Computed values

r2SCAN with semicore states gives a Ga atom (bonded to 4 O at 1.82 to 1.85 Å) in amorphous In-Ga-Zn oxide (In:Ga:Zn = 1:2:1) (defect-free, quenched sample 3) (remark: such values missed their lab check; a learned potential made the glass) a C_Q(⁷¹Ga) of -13.0 MHz.
rev-vdW-DF2 predicts that Ru(10-15) with adsorbed COOH has a sum of net atomic Bader charges over the adsorbate of -0.40 e, a change in work function due to adsorption of one adsorbate per 1.35 nm² of 0.17 eV and a highest harmonic vibrational frequency of the adsorbate of 3586 cm⁻¹.
B3LYP-D4/C-PCM with no outer waters gives aqueous [MnF(H2O)5]⁺ (octahedral, sextet) an O–H bond length for the most positively charged H of 0.971 Å, a zero-point energy (ZPE) of 314.8 kJ/mol and a coordination number of manganese of 6.
BEEF-vdW on rescaled rev-vdW-DF2 geometries predicts that interstitial O in the subsurface of Al/Ir-terminated IrAl(110) (5.9 O/nm² adlayer (3 per cell), weakest-bound atom placed in its most stable position 2.15 to 4.3 Å beneath the surface, all others adsorbed) (remark: the same calculation in rev-vdW-DF2 missed its lab check on pure metals; a whole plane shifted sideways, so it may depend on the slab's size) has a ΔE vs. O(ads) of 3.76 eV.
ωB97M-V//ωB97X-D3(BJ) gives the gas-phase dissociation Cu(thd)⁻ → Cu + thd⁻ (thd: 2,2,6,6-tetramethyl-3,5-heptanedionato) (remark: not checked against measurements) a dissociation energy at 0 K of 1.06 eV.
CCSD(T)//ωB97X-D3(BJ) gives dissociative ionization of gaseous GaCl(OH) to GaCl⁺ + OH + 2e⁻ by electron impact (remark: not checked against measurements) a 0 K thermochemical threshold energy of 12.00 eV.
rev-vdW-DF2//r2SCAN+rVV10 predicts that the reaction H* + H* → H2(g) (recombinative desorption) at the two atoms of one dimer (Si-H and Si-H) on (2×1) phase of H-covered Si(001) (2.36 nm² surface cell) (remark: r2SCAN+rVV10 missed its lab check on barriers) has an activation barrier of 2.52 eV and an Eb,rev referenced to the adsorbed products of 0.61 eV.
transition-state theory on rev-vdW-DF2//r2SCAN+rVV10 gives the reaction GeCl2(g) → GeCl2* (addition to dangling bonds; the Ge atom bridges the two sites) at two bonded surface atoms (bare Ge and bare Ge) on Si(110) with H termination away from the reaction site (1.25 nm² surface cell) (remark: r2SCAN+rVV10 missed its lab check on barriers; a barrierless path may exist) a log₁₀ of the rate of crossing the barrier from the gas, per free site, in s⁻¹, at p = 1 Torr and T = 400 °C of 4.5, a log₁₀ of the rate of crossing the barrier from the gas, per free site, in s⁻¹, at p = 1 Torr and T = 600 °C of 3.8, a log₁₀ of the rate of crossing the barrier from the gas, per free site, in s⁻¹, at p = 1 Torr and T = 800 °C of 3.4, a log₁₀ of the rate of crossing the barrier from the gas, per free site, in s⁻¹, at p = 1 Torr and T = 1000 °C of 3.2, a log10 of the rate constant in s⁻¹ from the adsorbed state at 400 °C of 10.7 and a log10 of the rate constant in s⁻¹ from the adsorbed state at 600 °C of 11.0.
ωB97M-V//ωB97X-D3(BJ) predicts that the gas-phase dissociative ionization e⁻ + C5F10O → CF3C(O)C(CF3)2 + F⁺ + 2 e⁻ (parent molecule: perfluoro(3-methyl-2-butanone)) has a 0 K thermochemical threshold energy of 21.87 eV.
optB88-vdW//rev-vdW-DF2 gives the elementary step CH2C* → CH2* + C* on RuAl(100) with Al termination (remark: not checked against measurements) a ΔEr (each adsorbed species calculated separately) of 0.39 eV.
PBE0-D3(BJ)//ωB97X-D3(BJ) (ωB97X-V for some structures) predicts that the gas-phase protolysis Ni(tmeda)Cl2 + HCOOH → Ni(tmeda)(HCOO)Cl + HCl (tmeda: tetramethylethylenediamine) (remark: the same calculation in ωB97M-V missed its lab check on transition metals' reaction enthalpies) has an enthalpy of reaction at 298 K of 27.7 kJ/mol.
optB88-vdW//rev-vdW-DF2 gives SiCl2CH2CHCH2* -> SiClCH2CHCH2* + Cl* on RhSi(011) with the MnP structure, Si-terminated, in the b < a < c setting (remark: not checked against measurements) a ΔEr (each adsorbed species calculated separately) of -0.43 eV.